{"formula": "MgBi2(100) surface", "sg": "C2/m", "case": "slab thickness = 10.2 Å", "xc": "HSE06", "remark": "doubtful", "vacuum work function [eV]": 4.35}
{"formula": "TiCu2Al", "sg": "P6_3/mmc", "case": "neutral Ti-on-Al antisite, 32-atom host supercell, chemical potentials taken from the elemental phases", "xc": "PBEsol", "E_f [eV]": 1.60}